DFT results

compound & space group & case & functional & remark & result \\
\hline
beta-Si$_{3}$N$_{4}$ & - & gold dopant on a silicon site, total magnetic moment 1 μB for q = 0 and 0 μB for q = -1 & HISS & the spin is unsure; such values missed their lab check & vertical PL energy, conduction band electron captured by the defect at q = 0 4.34 eV; vertical photoionisation energy for electron release from charge state -1 5.66 eV; vertical luminescence energy for valence-band hole capture, initial defect charge -1 0.97 eV; E$_{opt}$ (vertical), hole photoionization to the valence band from charge 0 2.28 eV \\
monoclinic HfO2 & P21/c & Sn on Hf's site next to a vacancy of O, on the O site with 3 Hf neighbours at a mean 2.08 Å, net spin 1 μB at charge -1 and 0 μB at charge -2 & r2SCAN meta-GGA & the host also self-traps holes; such energies were too low in their lab check & vertical luminescence energy for valence-band hole capture, initial defect charge -2 3.64 eV \\